Relaxed structures from a DFT study of an adlayer of Cp on Al-terminated Ni2Al3(10-11)

They can include metastable forms and reference structures, such as a clean host or a free molecule. Learned potentials proposed many of the starting structures, and made any amorphous part.

A slab (Al60C20H20Ni30), relaxed in rev-vdW-DF2 with the first 50 atoms held:
130
Lattice="11.7163 0 0 -5.5533 10.3166 0 0 0 27.5" pbc="T T F"
Al 5.361 1.13 6
Al 1.908 3.193 6
Al -1.546 5.256 6
Al 6.716 7.32 6
Al 3.262 9.383 6
Al 2.685 0.572 6.108
Al 8.154 1.882 6.054
Al -0.769 2.635 6.108
Al 4.7 3.946 6.054
Al 7.493 4.698 6.108
Al 1.246 6.009 6.054
Al 4.039 6.762 6.108
Al -2.208 8.072 6.054
Al 0.585 8.825 6.108
Al 6.055 10.136 6.054
Ni 9.837 0.777 7.418
Ni 6.383 2.841 7.418
Ni 2.929 4.904 7.418
Ni -0.524 6.967 7.418
Ni -3.978 9.031 7.418
Ni 7.162 0.221 7.528
Ni 3.708 2.284 7.528
Ni 0.254 4.348 7.528
Ni -3.2 6.411 7.528
Ni 5.063 8.474 7.528
Al 2.598 0.427 8.839
Al -0.856 2.49 8.839
Al 7.407 4.553 8.839
Al 3.953 6.617 8.839
Al 0.499 8.68 8.839
Al 5.391 1.179 8.892
Al 8.184 1.932 8.946
Al 1.937 3.243 8.892
Al 4.73 3.995 8.946
Al -1.517 5.306 8.892
Al 1.276 6.059 8.946
Al 6.746 7.369 8.892
Al -2.178 8.122 8.946
Al 3.292 9.433 8.892
Al 6.085 10.185 8.946
Ni 7.074 0.074 10.257
Ni 3.62 2.138 10.257
Ni 0.166 4.201 10.257
Ni -3.287 6.264 10.257
Ni 4.975 8.328 10.257
Ni 0.945 1.582 10.366
Ni 9.207 3.645 10.366
Ni 5.753 5.708 10.366
Ni 2.299 7.771 10.366
Ni -1.155 9.835 10.366
Al 4.647 3.86 11.65
Al 1.207 5.93 11.614
Al 5.994 10.04 11.642
Al 2.626 0.467 11.724
Al 5.441 1.234 11.726
Al 8.121 1.78 11.662
Al -0.839 2.526 11.722
Al 7.419 4.592 11.731
Al -1.492 5.368 11.725
Al 3.989 6.668 11.742
Al -2.286 7.999 11.66
Al 0.526 8.704 11.726
Al 1.957 3.284 11.78
Al 6.777 7.403 11.791
Al 3.3 9.471 11.805
Ni 0.85 1.427 13.087
Ni 9.887 0.843 13.186
Ni 6.438 2.882 13.211
Ni 9.108 3.506 13.159
Ni 2.991 4.981 13.186
Ni 5.641 5.553 13.175
Ni -0.542 7.042 13.194
Ni 2.23 7.589 13.17
Ni -3.939 9.122 13.181
Ni -1.217 9.695 13.16
Al 1.092 5.752 14.311
Al 5.224 1.212 14.444
Al -1.454 5.188 14.448
Al 8.122 1.762 14.504
Al -0.789 2.55 14.537
Al 1.907 3.183 14.532
Al 4.589 3.777 14.464
Al 7.403 4.616 14.521
Al 6.605 7.412 14.52
Al -2.289 8.026 14.52
Al 0.57 8.688 14.506
Al 5.989 10.026 14.494
Al 2.609 0.52 14.552
Al 3.42 9.29 14.563
Al 3.985 6.624 14.686
C 7.621 6.882 16.265
C 2.478 9.85 16.328
C 7.818 1.082 16.403
C 1.433 2.445 16.408
C 7.838 5.34 16.353
C 1.034 9.259 16.395
C 2.033 1.009 16.499
C -0.112 2.248 16.471
C -2.679 7.504 16.453
H 3.391 3.937 16.7
C -2.44 5.175 16.704
H 2.541 6.448 16.669
C 0.89 0.134 16.814
C 5.719 0.074 16.79
C -0.303 0.817 16.785
C 6.401 1.262 16.79
C 3.612 6.198 16.762
C -1.806 6.388 16.816
H -1.997 4.223 17
C 3.969 4.798 17.031
H 10.453 0.37 17.05
H 8.52 1.615 17.067
H 5.964 2.225 17.065
H 7.168 4.847 17.076
H -0.759 6.507 17.111
H 6.934 7.213 17.063
H -2.599 8.382 17.113
H 0.937 8.38 17.056
H -4.578 9.397 17.087
H -0.883 10.277 17.071
H 2.882 0.904 17.19
H -0.621 2.914 17.184
H 3.057 9.509 17.205
H 1.765 3.068 17.255
C 4.397 6.969 17.715
H 4.366 8.053 17.813
C 4.938 4.774 18.023
H 5.397 3.882 18.449
C 5.201 6.115 18.442
H 5.932 6.408 19.196

A slab (Al60C25H25Ni30), relaxed in rev-vdW-DF2 with the first 50 atoms held:
140
Lattice="11.7163 0 0 -5.5533 10.3166 0 0 0 27.5" pbc="T T F"
Al 5.361 1.13 6
Al 1.908 3.193 6
Al -1.546 5.256 6
Al 6.716 7.32 6
Al 3.262 9.383 6
Al 2.685 0.572 6.107
Al 8.154 1.882 6.054
Al -0.769 2.635 6.107
Al 4.7 3.946 6.054
Al 7.493 4.698 6.107
Al 1.246 6.009 6.054
Al 4.039 6.762 6.107
Al -2.208 8.072 6.054
Al 0.585 8.825 6.107
Al 6.055 10.136 6.054
Ni 9.837 0.777 7.418
Ni 6.383 2.841 7.418
Ni 2.929 4.904 7.418
Ni -0.524 6.967 7.418
Ni -3.978 9.031 7.418
Ni 7.162 0.221 7.528
Ni 3.708 2.284 7.528
Ni 0.254 4.348 7.528
Ni -3.2 6.411 7.528
Ni 5.063 8.474 7.528
Al 2.598 0.427 8.839
Al -0.856 2.49 8.839
Al 7.407 4.553 8.839
Al 3.953 6.617 8.839
Al 0.499 8.68 8.839
Al 5.391 1.179 8.892
Al 8.184 1.932 8.946
Al 1.937 3.243 8.892
Al 4.73 3.995 8.946
Al -1.517 5.306 8.892
Al 1.276 6.059 8.946
Al 6.746 7.369 8.892
Al -2.178 8.122 8.946
Al 3.292 9.433 8.892
Al 6.085 10.185 8.946
Ni 7.074 0.074 10.257
Ni 3.62 2.138 10.257
Ni 0.166 4.201 10.257
Ni -3.287 6.264 10.257
Ni 4.975 8.328 10.257
Ni 0.945 1.582 10.366
Ni 9.207 3.645 10.366
Ni 5.753 5.708 10.366
Ni 2.299 7.771 10.366
Ni -1.155 9.835 10.366
Al 8.105 1.792 11.637
Al 5.996 10.037 11.635
Al 2.619 0.461 11.706
Al -0.825 2.529 11.713
Al 4.62 3.858 11.701
Al 7.416 4.571 11.699
Al -1.486 5.396 11.687
Al 1.204 5.904 11.72
Al 3.962 6.642 11.738
Al -2.262 7.986 11.681
Al 0.52 8.704 11.725
Al 5.437 1.222 11.77
Al 1.963 3.291 11.791
Al 6.786 7.405 11.763
Al 3.297 9.473 11.787
Ni 0.848 1.418 13.069
Ni 9.151 3.504 13.112
Ni 5.678 5.562 13.123
Ni -1.258 9.696 13.145
Ni 9.873 0.853 13.166
Ni 6.412 2.938 13.236
Ni -0.451 7.038 13.24
Ni 2.213 7.624 13.213
Ni -3.909 9.095 13.171
Ni 2.956 5.016 13.283
Al -1.285 5.128 14.309
Al 8.102 1.798 14.436
Al 7.531 4.674 14.445
Al 2.604 0.5 14.521
Al 5.164 1.297 14.482
Al 1.89 3.192 14.523
Al 6.639 7.426 14.459
Al 0.545 8.846 14.485
Al 3.387 9.349 14.52
Al 5.988 10.009 14.46
Al -0.797 2.495 14.561
Al 4.096 6.72 14.592
Al -2.233 7.946 14.574
Al 4.636 3.933 14.659
Al 1.255 6.007 14.791
C 7.507 6.938 16.233
C 7.715 5.417 16.321
C 0.945 9.707 16.27
C 2.488 9.97 16.307
C 5.835 0.774 16.419
C 1.44 2.319 16.387
C 2.064 0.901 16.479
C -0.109 2.093 16.465
H 0.074 7.044 16.509
C -2.802 7.503 16.527
C 8.15 1.13 16.587
H 3.108 6.431 16.569
C -0.262 0.642 16.727
C 6.895 1.694 16.738
H 3.287 3.951 16.65
C 4.125 6.007 16.684
C 0.953 0.005 16.787
C 4.209 4.531 16.784
H 6.84 4.904 16.754
H 9.058 1.643 16.911
H -0.064 4.425 16.868
C 0.911 6.444 16.896
H 10.522 0.156 17.017
H 4.929 0.845 17.037
H 6.74 2.742 16.999
H 6.804 7.248 17.035
H -2.763 8.489 17.014
H 2.938 0.793 17.139
C -2.781 5.244 17.13
H 0.619 9.05 17.09
H -4.5 9.273 17.06
H 3.011 9.38 17.084
H -0.625 2.699 17.227
H 1.774 2.942 17.229
C -2.149 6.437 17.299
C 0.563 5.118 17.411
H 9.249 4.3 17.584
C 4.865 6.529 17.779
H -1.282 6.589 17.935
C 4.984 4.266 17.956
C 1.635 7.07 18.014
H 4.939 7.588 18.031
H 2.036 8.078 18.035
H 5.178 3.275 18.366
C 5.395 5.472 18.535
C 1.105 4.941 18.658
C 1.757 6.164 19.038
H 1.044 4.037 19.265
H 6.026 5.573 19.418
H 2.276 6.337 19.98

A slab (Al60C25H25Ni30), relaxed in rev-vdW-DF2 with the first 50 atoms held:
140
Lattice="11.7163 0 0 -5.5533 10.3166 0 0 0 27.5" pbc="T T F"
Al 5.361 1.13 6
Al 1.908 3.193 6
Al -1.546 5.256 6
Al 6.716 7.32 6
Al 3.262 9.383 6
Al 2.685 0.572 6.108
Al 8.154 1.882 6.054
Al -0.769 2.635 6.108
Al 4.7 3.946 6.054
Al 7.493 4.698 6.108
Al 1.246 6.009 6.054
Al 4.039 6.762 6.108
Al -2.208 8.072 6.054
Al 0.585 8.825 6.108
Al 6.055 10.136 6.054
Ni 9.837 0.777 7.418
Ni 6.383 2.841 7.418
Ni 2.929 4.904 7.418
Ni -0.524 6.967 7.418
Ni -3.978 9.031 7.418
Ni 7.162 0.221 7.528
Ni 3.708 2.284 7.528
Ni 0.254 4.348 7.528
Ni -3.2 6.411 7.528
Ni 5.063 8.474 7.528
Al 2.598 0.427 8.839
Al -0.856 2.49 8.839
Al 7.407 4.553 8.839
Al 3.953 6.617 8.839
Al 0.499 8.68 8.839
Al 5.391 1.179 8.892
Al 8.184 1.932 8.946
Al 1.937 3.243 8.892
Al 4.73 3.995 8.946
Al -1.517 5.306 8.892
Al 1.276 6.059 8.946
Al 6.746 7.369 8.892
Al -2.178 8.122 8.946
Al 3.292 9.433 8.892
Al 6.085 10.185 8.946
Ni 7.074 0.074 10.257
Ni 3.62 2.138 10.257
Ni 0.166 4.201 10.257
Ni -3.287 6.264 10.257
Ni 4.975 8.328 10.257
Ni 0.945 1.582 10.366
Ni 9.207 3.645 10.366
Ni 5.753 5.708 10.366
Ni 2.299 7.771 10.366
Ni -1.155 9.835 10.366
Al 8.112 1.821 11.63
Al 4.668 3.877 11.616
Al 2.633 0.463 11.746
Al 1.983 3.292 11.731
Al -1.466 5.388 11.701
Al 1.208 5.927 11.652
Al 6.801 7.443 11.684
Al -2.265 7.993 11.716
Al 0.51 8.707 11.725
Al 3.315 9.524 11.674
Al 6.013 10.034 11.701
Al 5.42 1.232 11.758
Al -0.838 2.559 11.752
Al 7.448 4.625 11.777
Al 4.009 6.686 11.769
Ni 0.852 1.453 13.113
Ni 9.925 0.83 13.176
Ni 6.463 2.932 13.22
Ni 9.058 3.445 13.24
Ni 2.961 4.995 13.2
Ni 5.627 5.51 13.217
Ni 2.222 7.587 13.178
Ni -3.897 9.116 13.241
Ni -1.25 9.657 13.244
Ni -0.506 7.115 13.291
Al 4.479 3.595 14.307
Al -1.524 5.22 14.33
Al 6.626 7.38 14.285
Al 3.544 9.245 14.269
Al 7.995 1.475 14.379
Al 1.782 3.26 14.434
Al 1.09 5.833 14.436
Al 5.355 1.137 14.479
Al 0.737 8.924 14.497
Al 2.657 0.61 14.574
Al -0.854 2.509 14.603
Al 7.443 4.714 14.689
Al 3.973 6.634 14.691
Al 6.078 10.044 14.675
Al -2.304 7.968 14.767
C 0.402 0.562 16.469
C 1.913 0.925 16.49
H 6.964 3.396 16.496
H 4.591 5.317 16.541
C -0.338 1.907 16.558
H 9.658 3.58 16.569
H -2.983 6.583 16.555
C 1.119 9.259 16.646
C 3.927 6.183 16.717
C 1.948 2.366 16.847
C 7.519 4.315 16.753
C -2.432 7.505 16.815
C 2.336 10.001 16.827
C 0.679 2.888 16.942
H 1.987 5.027 16.89
H 1.047 8.196 16.881
H 3.333 9.561 16.891
H -1.012 9.928 16.928
C 0.039 10.194 16.852
C 7.574 1.027 17.047
C 6.142 1.147 17.062
H 2.856 2.899 17.139
H 2.509 0.296 17.168
H 10.473 1.898 17.179
C 8.919 4.102 17.164
C 2.598 5.851 17.245
H -0.387 6.583 17.161
H 8.273 1.815 17.324
H 5.578 2.043 17.323
H 0.431 3.903 17.259
H -5.424 10.233 17.323
C -1.174 7.241 17.531
C 4.437 7.216 17.622
H 5.428 7.664 17.552
H -4.228 8.661 17.569
C -3.202 8.349 17.741
C 6.925 5.016 17.899
H 5.877 5.266 18.015
C 2.334 6.659 18.327
C 9.127 4.668 18.397
C 3.473 7.507 18.557
C -1.179 7.926 18.717
C -2.443 8.614 18.85
H -1.643 4.707 18.934
C 7.888 5.23 18.854
H 1.423 6.653 18.924
H 3.544 8.265 19.336
H -0.371 7.968 19.447
H -2.74 9.226 19.702
H 7.74 5.744 19.803

A slab (Al60C25H25Ni30), relaxed in rev-vdW-DF2 with the first 50 atoms held:
140
Lattice="11.7163 0 0 -5.5533 10.3166 0 0 0 27.5" pbc="T T F"
Al 5.361 1.13 6
Al 1.908 3.193 6
Al -1.546 5.256 6
Al 6.716 7.32 6
Al 3.262 9.383 6
Al 2.685 0.572 6.108
Al 8.154 1.882 6.054
Al -0.769 2.635 6.108
Al 4.7 3.946 6.054
Al 7.493 4.698 6.108
Al 1.246 6.009 6.054
Al 4.039 6.762 6.108
Al -2.208 8.072 6.054
Al 0.585 8.825 6.108
Al 6.055 10.136 6.054
Ni 9.837 0.777 7.418
Ni 6.383 2.841 7.418
Ni 2.929 4.904 7.418
Ni -0.524 6.967 7.418
Ni -3.978 9.031 7.418
Ni 7.162 0.221 7.528
Ni 3.708 2.284 7.528
Ni 0.254 4.348 7.528
Ni -3.2 6.411 7.528
Ni 5.063 8.474 7.528
Al 2.598 0.427 8.839
Al -0.856 2.49 8.839
Al 7.407 4.553 8.839
Al 3.953 6.617 8.839
Al 0.499 8.68 8.839
Al 5.391 1.179 8.892
Al 8.184 1.932 8.946
Al 1.937 3.243 8.892
Al 4.73 3.995 8.946
Al -1.517 5.306 8.892
Al 1.276 6.059 8.946
Al 6.746 7.369 8.892
Al -2.178 8.122 8.946
Al 3.292 9.433 8.892
Al 6.085 10.185 8.946
Ni 7.074 0.074 10.257
Ni 3.62 2.138 10.257
Ni 0.166 4.201 10.257
Ni -3.287 6.264 10.257
Ni 4.975 8.328 10.257
Ni 0.945 1.582 10.366
Ni 9.207 3.645 10.366
Ni 5.753 5.708 10.366
Ni 2.299 7.771 10.366
Ni -1.155 9.835 10.366
Al 4.671 3.866 11.629
Al 1.199 5.932 11.642
Al 8.113 1.79 11.665
Al -0.837 2.55 11.736
Al 1.983 3.302 11.723
Al -1.476 5.378 11.687
Al 6.799 7.445 11.684
Al -2.274 8.003 11.705
Al 0.526 8.734 11.75
Al 3.314 9.493 11.748
Al 6.002 10.043 11.694
Al 2.64 0.476 11.752
Al 5.429 1.23 11.764
Al 7.429 4.616 11.768
Al 4.009 6.681 11.756
Ni 0.854 1.459 13.105
Ni 2.215 7.586 13.143
Ni 9.915 0.854 13.168
Ni 6.468 2.906 13.226
Ni 9.079 3.496 13.176
Ni 2.977 5.005 13.2
Ni 5.629 5.533 13.211
Ni -0.544 7.066 13.222
Ni -3.914 9.134 13.225
Ni -1.238 9.659 13.258
Al 4.536 3.67 14.347
Al -1.558 5.247 14.311
Al 6.598 7.418 14.283
Al 1.865 3.224 14.414
Al 1.084 5.795 14.413
Al 3.401 9.336 14.415
Al 5.299 1.169 14.497
Al 8.146 1.732 14.523
Al 2.622 0.57 14.589
Al -0.816 2.571 14.574
Al 0.582 8.66 14.551
Al 7.431 4.724 14.688
Al 3.957 6.71 14.669
Al -2.349 7.965 14.735
Al 6.019 10.075 14.656
C 2.461 9.879 16.202
C 7.755 1.065 16.407
H 7.567 3.172 16.358
C 1.124 9.177 16.436
C 0.315 0.619 16.475
C 1.836 0.883 16.511
C -0.334 2.011 16.549
H -2.979 6.606 16.536
H 4.884 5.854 16.624
C 6.299 1.151 16.741
C 7.548 4.214 16.713
H 2.401 4.838 16.741
C 3.971 6.467 16.732
C -2.44 7.544 16.776
C 0.179 10.215 16.82
C 1.974 2.309 16.861
C 0.745 2.928 16.919
H 3.24 9.495 16.884
H 1.139 8.268 17.045
H 5.811 2.059 17.096
H 10.456 2.1 17.134
H -1.942 4.416 17.149
H -0.362 6.664 17.054
H -0.852 10.015 17.12
H 2.408 0.196 17.152
H 8.396 1.535 17.172
H 2.919 2.773 17.15
H 0.575 3.966 17.212
C 2.76 5.764 17.174
H 6.151 10.293 17.312
H 5.389 4.229 17.443
C 8.749 4.535 17.502
C -1.168 7.271 17.466
C 6.433 4.478 17.633
H -4.263 8.601 17.613
C 4.153 7.536 17.712
H 5.012 8.207 17.735
C -3.222 8.316 17.753
C 2.245 6.411 18.28
C 3.118 7.501 18.619
C 8.367 5.016 18.727
C -1.18 7.884 18.69
C 6.928 4.983 18.808
H 1.339 6.136 18.819
C -2.461 8.528 18.873
H -0.364 7.897 19.414
H -2.683 5.385 19.505
H 2.971 8.188 19.452
H 6.337 5.292 19.67
H -2.769 9.073 19.766

A slab (Al60C25H25Ni30), relaxed in rev-vdW-DF2 with the first 50 atoms held:
140
Lattice="11.7163 0 0 -5.5533 10.3166 0 0 0 27.5" pbc="T T F"
Al 5.361 1.13 6
Al 1.908 3.193 6
Al -1.546 5.256 6
Al 6.716 7.32 6
Al 3.262 9.383 6
Al 2.685 0.572 6.108
Al 8.154 1.882 6.054
Al -0.769 2.635 6.108
Al 4.7 3.946 6.054
Al 7.493 4.698 6.108
Al 1.246 6.009 6.054
Al 4.039 6.762 6.108
Al -2.208 8.072 6.054
Al 0.585 8.825 6.108
Al 6.055 10.136 6.054
Ni 9.837 0.777 7.418
Ni 6.383 2.841 7.418
Ni 2.929 4.904 7.418
Ni -0.524 6.967 7.418
Ni -3.978 9.031 7.418
Ni 7.162 0.221 7.528
Ni 3.708 2.284 7.528
Ni 0.254 4.348 7.528
Ni -3.2 6.411 7.528
Ni 5.063 8.474 7.528
Al 2.598 0.427 8.839
Al -0.856 2.49 8.839
Al 7.407 4.553 8.839
Al 3.953 6.617 8.839
Al 0.499 8.68 8.839
Al 5.391 1.179 8.892
Al 8.184 1.932 8.946
Al 1.937 3.243 8.892
Al 4.73 3.995 8.946
Al -1.517 5.306 8.892
Al 1.276 6.059 8.946
Al 6.746 7.369 8.892
Al -2.178 8.122 8.946
Al 3.292 9.433 8.892
Al 6.085 10.185 8.946
Ni 7.074 0.074 10.257
Ni 3.62 2.138 10.257
Ni 0.166 4.201 10.257
Ni -3.287 6.264 10.257
Ni 4.975 8.328 10.257
Ni 0.945 1.582 10.366
Ni 9.207 3.645 10.366
Ni 5.753 5.708 10.366
Ni 2.299 7.771 10.366
Ni -1.155 9.835 10.366
Al 4.672 3.866 11.629
Al 1.199 5.932 11.64
Al 8.113 1.79 11.664
Al -0.837 2.55 11.735
Al 1.983 3.302 11.724
Al -1.475 5.377 11.688
Al 6.799 7.445 11.685
Al -2.274 8.003 11.706
Al 0.526 8.733 11.748
Al 3.314 9.493 11.747
Al 6.004 10.043 11.695
Al 2.64 0.476 11.752
Al 5.43 1.23 11.766
Al 7.43 4.616 11.769
Al 4.01 6.681 11.756
Ni 0.855 1.461 13.105
Ni 2.217 7.585 13.139
Ni 9.916 0.853 13.168
Ni 6.469 2.905 13.226
Ni 9.079 3.495 13.176
Ni 2.977 5.005 13.2
Ni 5.63 5.533 13.21
Ni -0.545 7.067 13.22
Ni -3.912 9.135 13.228
Ni -1.236 9.66 13.259
Al 4.536 3.668 14.345
Al -1.566 5.251 14.312
Al 6.601 7.417 14.284
Al 1.865 3.225 14.417
Al 1.081 5.793 14.408
Al 3.406 9.332 14.412
Al 5.303 1.167 14.5
Al 8.147 1.729 14.522
Al 0.586 8.659 14.548
Al 2.625 0.573 14.589
Al -0.816 2.575 14.573
Al 7.429 4.72 14.691
Al 3.957 6.708 14.668
Al -2.345 7.968 14.739
Al 6.022 10.078 14.658
C 2.468 9.865 16.201
C 7.756 1.051 16.404
H 7.601 3.16 16.368
C 1.133 9.16 16.439
C 0.317 0.627 16.476
C 1.837 0.897 16.509
C -0.336 2.018 16.549
H -2.995 6.631 16.545
H 4.876 5.851 16.624
C 6.299 1.133 16.735
C 7.526 4.202 16.715
C 3.969 6.475 16.73
H 2.384 4.861 16.754
C -2.43 7.554 16.783
C 0.186 10.193 16.823
C 1.971 2.326 16.855
C 0.739 2.938 16.918
H 3.248 9.484 16.882
H -0.369 6.627 17.047
H 1.148 8.244 17.037
H 5.811 2.038 17.096
H 10.453 2.106 17.133
H 2.914 2.793 17.146
H -0.844 9.99 17.125
H 2.413 0.216 17.154
H 8.394 1.518 17.173
H 0.565 3.976 17.211
H -1.993 4.483 17.244
C 2.759 5.781 17.187
H 5.339 4.153 17.349
H 6.156 10.302 17.314
C 8.68 4.576 17.549
C -1.161 7.247 17.467
C 6.365 4.438 17.583
H -4.223 8.649 17.636
C 4.173 7.54 17.71
H 5.038 8.203 17.723
C -3.187 8.342 17.767
C 2.265 6.427 18.302
C 3.151 7.51 18.632
C 8.229 5.063 18.748
C -1.153 7.855 18.693
C 6.79 4.982 18.768
H 1.366 6.156 18.854
C -2.416 8.53 18.885
H -0.334 7.847 19.413
H -2.868 5.465 19.548
H 3.024 8.193 19.471
H 6.15 5.287 19.596
H -2.707 9.079 19.781

A slab (Al60C30H30Ni30), relaxed in rev-vdW-DF2 with the first 50 atoms held:
150
Lattice="11.7163 0 0 -5.5533 10.3166 0 0 0 27.5" pbc="T T F"
Al 5.361 1.13 6
Al 1.908 3.193 6
Al -1.546 5.256 6
Al 6.716 7.32 6
Al 3.262 9.383 6
Al 2.685 0.572 6.107
Al 8.154 1.882 6.054
Al -0.769 2.635 6.107
Al 4.7 3.946 6.054
Al 7.493 4.698 6.107
Al 1.246 6.009 6.054
Al 4.039 6.762 6.107
Al -2.208 8.072 6.054
Al 0.585 8.825 6.107
Al 6.055 10.136 6.054
Ni 9.837 0.777 7.418
Ni 6.383 2.841 7.418
Ni 2.929 4.904 7.418
Ni -0.524 6.967 7.418
Ni -3.978 9.031 7.418
Ni 7.162 0.221 7.528
Ni 3.708 2.284 7.528
Ni 0.254 4.348 7.528
Ni -3.2 6.411 7.528
Ni 5.063 8.474 7.528
Al 2.598 0.427 8.839
Al -0.856 2.49 8.839
Al 7.407 4.553 8.839
Al 3.953 6.617 8.839
Al 0.499 8.68 8.839
Al 5.391 1.179 8.892
Al 8.184 1.932 8.946
Al 1.937 3.243 8.892
Al 4.73 3.995 8.946
Al -1.517 5.306 8.892
Al 1.276 6.059 8.946
Al 6.746 7.369 8.892
Al -2.178 8.122 8.946
Al 3.292 9.433 8.892
Al 6.085 10.185 8.946
Ni 7.074 0.074 10.257
Ni 3.62 2.138 10.257
Ni 0.166 4.201 10.257
Ni -3.287 6.264 10.257
Ni 4.975 8.328 10.257
Ni 0.945 1.582 10.366
Ni 9.207 3.645 10.366
Ni 5.753 5.708 10.366
Ni 2.299 7.771 10.366
Ni -1.155 9.835 10.366
Al 4.663 3.868 11.64
Al 2.61 0.446 11.673
Al 8.12 1.778 11.669
Al -0.829 2.552 11.731
Al 7.417 4.57 11.727
Al -1.484 5.395 11.679
Al 1.186 5.913 11.745
Al 6.799 7.447 11.67
Al -2.272 7.98 11.698
Al 0.492 8.662 11.66
Al 5.99 10.048 11.678
Al 5.426 1.204 11.8
Al 1.995 3.31 11.75
Al 3.998 6.673 11.786
Al 3.283 9.479 11.802
Ni 0.88 1.477 13.074
Ni 9.109 3.507 13.133
Ni 9.925 0.845 13.173
Ni 5.666 5.527 13.185
Ni -0.512 7.087 13.245
Ni 2.238 7.599 13.225
Ni -3.899 9.137 13.181
Ni -1.291 9.68 13.16
Ni 6.474 2.882 13.257
Ni 2.941 5.053 13.305
Al 4.528 3.667 14.35
Al -1.349 5.161 14.277
Al 6.605 7.459 14.276
Al 0.606 8.89 14.291
Al 2.691 0.652 14.436
Al 8.203 1.784 14.541
Al 1.756 3.346 14.453
Al 7.585 4.866 14.52
Al 3.477 9.306 14.503
Al 5.398 1.115 14.575
Al -0.799 2.515 14.582
Al 6.075 10.088 14.598
Al -2.358 7.946 14.739
Al 4.095 6.611 14.771
Al 1.133 6.078 14.868
H 7.064 3.447 16.08
C 0.931 9.834 16.052
C 2.46 9.956 16.19
H -0.274 7.084 16.444
H 0.506 8.887 16.443
C 0.386 0.583 16.471
C 8.141 1.127 16.53
C -0.016 2.049 16.487
C 7.569 4.348 16.488
C 1.869 0.568 16.558
C 1.279 2.811 16.557
H 2.851 7.041 16.63
C 2.334 1.882 16.719
H 9.673 3.574 16.688
C 5.88 0.653 16.824
H -2.317 6.623 16.796
C 3.841 6.565 16.809
H 6.848 7.311 16.807
C -2.613 7.694 16.844
H -3.094 10.017 16.845
H 3.371 2.153 16.927
C 0.566 6.541 16.911
H 9.077 1.452 16.996
H 1.311 3.798 17.019
H 2.83 9.356 17.046
H 3.05 4.458 17.115
C 6.901 1.505 17.187
C 8.841 4.082 17.159
H -0.565 4.611 17.186
H 6.044 10.251 17.201
H 4.897 0.598 17.295
H -0.728 2.311 17.285
H 5.699 5.211 17.34
C -4.021 7.804 17.284
C 6.726 4.936 17.511
C 3.56 5.313 17.543
C 0.057 5.366 17.642
H 4.828 8.442 17.63
C 4.503 7.419 17.816
H 6.784 2.364 17.851
H 1.686 8.305 17.896
C -1.872 8.4 17.919
C 1.221 7.33 17.989
H -0.793 8.457 18.014
C 8.754 4.512 18.462
C -4.091 8.498 18.462
C 7.432 5.029 18.683
C 3.971 5.445 18.84
C -2.756 8.863 18.857
C 0.434 5.417 18.953
C 4.557 6.752 19.009
H 6.722 8.715 19.029
H -2.164 4.498 19.2
C 1.155 6.646 19.166
H 3.887 4.686 19.618
H 7.073 5.459 19.617
H 0.224 4.665 19.714
H -2.493 9.412 19.762
H 4.973 7.135 19.942
H 1.572 6.981 20.115
